Simulation summary

Task: estimate the DFT (PBEsol) result for LaLu<sub>2</sub>Zn [P4mm] (with the lattice vectors of LaSc<sub>2</sub>Zn).
Answer: mean NN distance 3.044 Å and d<sub>avg</sub> (Lu site to first-shell neighbours) 3.288 Å

Q: What does r²SCAN+rVV10 give for HfSn<sub>4</sub>Se<sub>9</sub>Te [P3m1] (with the lattice vectors of HfPt<sub>4</sub>Se<sub>9</sub>Te)?
A: The mean NN distance is 2.665 Å and the mean distance d<sub>avg</sub> of the 6 nearest atoms from the Sn site is 2.660 Å.

Q: What does r2SCAN meta-GGA give for BeZn<sub>3</sub>Te<sub>4</sub> [R3m] (sheared by +2.25% between the [1-100] and [0001] axes)?
A: The mean NN distance is 2.565 Å, the minimum first-shell distance around Te is 2.446 Å and the longest Te–X distance (X = first-shell neighbor) is 2.644 Å.

Task: estimate the HSE06 hybrid DFT result for K2NiF4-type Ba<sub>2</sub>SnO<sub>4</sub> (sheared by +3% between the [001] and [100] axes).
Answer: mean NN distance 2.229 Å, minimum first-shell distance around O 2.057 Å and longest O–X distance (X = first-shell neighbor) 2.076 Å

Task: estimate the r2SCAN meta-GGA result for AuInS<sub>2</sub> [Pmn2<sub>1</sub>] (with the lattice vectors of AgInS<sub>2</sub>).
Answer: mean NN distance 2.429 Å and mean distance d<sub>avg</sub> of the 4 nearest atoms from the Au site 2.629 Å

Q: What does r²SCAN+rVV10 give for 2H-MoTe<sub>2</sub> [P6<sub>3</sub>/mmc] (uniaxial strain ∥ [11-20]: +2%, transverse dimensions constant)?
A: The mean NN distance is 2.723 Å, the minimum first-shell distance around Mo is 2.723 Å and the longest Mo–X distance (X = first-shell neighbor) is 2.736 Å.

Task: estimate the r2SCAN meta-GGA result for ZnIn<sub>4</sub>N<sub>4</sub>S [R3m] ((0001)-plane biaxial strain: +2%, cell clamped out of plane).
Answer: mean NN distance 2.168 Å, minimum first-shell distance around N 1.964 Å and longest N–X distance (X = first-shell neighbor) 2.210 Å

Task: estimate the r2SCAN meta-GGA result for SrPdRhGe<sub>2</sub> [I-4m2] (with the lattice vectors of CaPdRhGe<sub>2</sub>).
Answer: mean NN distance 2.614 Å and mean distance d<sub>avg</sub> of the 16 nearest atoms from the Sr site 3.283 Å

Q: What does DFT (PBEsol) give for GdTeSe2O [P4/nmm] (+2.4% shear strain between [100] and [001])?
A: The mean NN distance is 2.516 Å, the minimum first-shell distance around O is 2.294 Å and the longest O–X distance (X = first-shell neighbor) is 2.298 Å.

Q: What does r2SCAN meta-GGA give for LiZnPO<sub>4</sub> [I-4] (uniaxial strain ∥ [100]: +1%, transverse dimensions constant)?
A: The mean NN distance is 1.668 Å, the minimum first-shell distance around Li is 1.997 Å and the longest Li–X distance (X = first-shell neighbor) is 2.001 Å.

Task: estimate the r2SCAN meta-GGA result for CaYSb [P4/nmm] (with the lattice vectors of CaScSb).
Answer: mean NN distance 3.109 Å and mean distance d<sub>avg</sub> of the 8 nearest atoms from the Y site 3.159 Å

Task: estimate the r2SCAN meta-GGA result for hexagonal InGaO<sub>3</sub> [P6<sub>3</sub>/mmc] (sheared by +0.75% between the [0001] and [11-20] axes).
Answer: mean NN distance 1.987 Å, minimum first-shell distance around Ga 1.917 Å and longest Ga–X distance (X = first-shell neighbor) 1.958 Å

Task: estimate the r2SCAN meta-GGA result for half-Heusler ZrNiGe [F-43m] (+3% biaxial strain in the (001) plane, other dimensions held).
Answer: mean NN distance 2.587 Å, minimum first-shell distance around Ni 2.587 Å and longest Ni–X distance (X = first-shell neighbor) 2.587 Å

Q: What does HSE06 hybrid DFT give for LuAlTa2O8 [Cmmm] (on the lattice of ScAlTa2O8)?
A: The mean NN distance is 1.942 Å and the mean distance d<sub>avg</sub> of the 6 nearest atoms from the Lu site is 2.150 Å.

Task: estimate the r2SCAN meta-GGA result for Ba<sub>3</sub>Lu<sub>4</sub>O<sub>9</sub> [R3] (uniaxial strain ∥ [1-100]: +1.5%, transverse dimensions constant).
Answer: mean NN distance 2.281 Å, minimum first-shell distance around Ba 2.703 Å and longest Ba–X distance (X = first-shell neighbor) 2.779 Å

Q: What does r2SCAN meta-GGA give for CaCu<sub>2</sub>Sn [R-3m] (with the lattice vectors of CaPd<sub>2</sub>Sn)?
A: The mean NN distance is 2.724 Å and the mean distance d<sub>avg</sub> of the 10 nearest atoms from the Cu site is 2.905 Å.

Task: estimate the r2SCAN meta-GGA result for PbSnSSe [P2/m] (-1.5% uniaxial strain along [100], other dimensions held).
Answer: mean NN distance 2.953 Å, minimum first-shell distance around Sn 2.934 Å and longest Sn–X distance (X = first-shell neighbor) 2.960 Å

Task: estimate the DFT (PBEsol) result for Y<sub>2</sub>PtAl [Amm2] (with the lattice vectors of La<sub>2</sub>PtAl).
Answer: mean NN distance 2.794 Å and mean distance d<sub>avg</sub> of the 7 nearest atoms from the Y site 3.205 Å

Task: estimate the r2SCAN meta-GGA result for WRuAl<sub>2</sub> [Ama2] (with the lattice vectors of WRuIr<sub>2</sub>).
Answer: mean NN distance 2.590 Å and mean distance d<sub>avg</sub> of the 12 nearest atoms from the Al site 2.719 Å

Q: What does r2SCAN meta-GGA give for Re<sub>2</sub>CoGa [F-43m] (with the lattice vectors of Mn<sub>2</sub>CoGa)?
A: The mean NN distance is 2.552 Å and the mean distance d<sub>avg</sub> of the 8 nearest atoms from the Re site is 2.552 Å.

Q: What does r2SCAN meta-GGA give for CsLuO<sub>2</sub> [R-3m] (with the lattice vectors of CsLaO<sub>2</sub>)?
A: The mean NN distance is 2.621 Å and the mean distance d<sub>avg</sub> of the 6 nearest atoms from the Lu site is 2.414 Å.

Q: What does r2SCAN meta-GGA give for zinc-blende AlAs [F-43m] (+3% shear strain between [001] and [110])?
A: The mean NN distance is 2.444 Å, the minimum first-shell distance around Al is 2.444 Å and the longest Al–X distance (X = first-shell neighbor) is 2.474 Å.

Task: estimate the r2SCAN meta-GGA result for Sb<sub>3</sub>Se<sub>2</sub> [R-3m] (with the lattice vectors of Sb<sub>3</sub>Te<sub>2</sub>).
Answer: mean NN distance 2.899 Å and mean distance d<sub>avg</sub> of the 6 nearest atoms from the Se site 3.340 Å

Task: estimate the r2SCAN meta-GGA result for AlAsO4 [I-4] (on the lattice of AlPO4).
Answer: mean NN distance 1.692 Å and mean distance d<sub>avg</sub> of the 4 nearest atoms from the As site 1.682 Å